DFT results

chalcostibite CuSbS₂ in Pnma, Cu-site vanadium, 1 in every 8 substituted
functional: r²SCAN+rVV10
total magnetic moment per cell: 2.074 Bohr magnetons
highest spin magnetic moment among all atomic sites: 1.976 Bohr magnetons

Mg3V2O8 in Cmce, Ge substituting for V, 1 in 4
functional: DFT (PBEsol)
total magnetic moment per cell: 1 Bohr magnetons
highest spin magnetic moment among all atomic sites: 0.261 Bohr magnetons